r2SCAN gives Gd(CN2)Cl in P21/m an average volume per atom of 14.6 Å³/atom.
r2SCAN predicts that beta-V₂N has an average volume per atom of 10.3 Å³/atom.